Crystal	Space group	System	Theory	Remark	Hole conductivity effective mass (directional harmonic mean) [m₀]
C₅H₁₂Cl₂N₄OZn	P-1, No. 2	pressure: 3 GPa	optB88-vdW+U	-	4.103
LaFCl₂	R3m, No. 160	uniaxial strain ε = +1.5% along [1-100]	rSCAN	doubtful: the result may owe much to the strain of another method's geometry	1.335
ScCuP₂Se₆	P-31c, No. 163	-	rev-vdW-DF2	-	1.030
Ca₂Al₂Te₅	P-3m1, No. 164	-	HLE16	-	0.694
C₉H₆FNO₃Te	P-1, No. 2	-	rVV10	doubtful	2.630
C4H10Br2CuN10	P-1	-	rVV10	doubtful	5.340
KLiZn₃O₄	Cm, No. 8	-	SG4	-	1.013
AgBiSiSe₄	I-4, No. 82	-	PBEsol	-	0.414